## WPt3 (space group Pmmn)
r2SCAN meta-GGA results
ε<sub>2</sub>^inter(0.5 eV): 37
ε<sub>2</sub>^inter(0.75 eV): 37
ε<sub>2</sub>^inter(1 eV): 32
ε<sub>2</sub>^inter(1.25 eV): 42
ε<sub>2</sub>^inter(1.5 eV): 35
ε<sub>2</sub>^inter(2 eV): 38

## RhPd<sub>2</sub>Te<sub>4</sub> (space group C2/m)
r2SCAN meta-GGA results
ε<sub>2</sub>^inter(0.5 eV): 95
ε<sub>2</sub>^inter(0.75 eV): 64
ε<sub>2</sub>^inter(1 eV): 49
ε<sub>2</sub>^inter(1.25 eV): 33
ε<sub>2</sub>^inter(1.5 eV): 24
ε<sub>2</sub>^inter(2 eV): 16

## Ga<sub>4</sub>PtBa<sub>4</sub> (space group P4<sub>2</sub>/nmc)
r2SCAN meta-GGA results
ε<sub>2</sub>^inter(0.5 eV): 32
ε<sub>2</sub>^inter(0.75 eV): 19
ε<sub>2</sub>^inter(1 eV): 28
ε<sub>2</sub>^inter(1.25 eV): 23
ε<sub>2</sub>^inter(1.5 eV): 22
ε<sub>2</sub>^inter(2 eV): 20

## Ag<sub>2</sub>YSb<sub>2</sub> (space group Cmcm)
r2SCAN meta-GGA results
ε<sub>2</sub>^inter(0.5 eV): 45
ε<sub>2</sub>^inter(0.75 eV): 28
ε<sub>2</sub>^inter(1 eV): 25
ε<sub>2</sub>^inter(1.25 eV): 21
ε<sub>2</sub>^inter(1.5 eV): 18
ε<sub>2</sub>^inter(2 eV): 14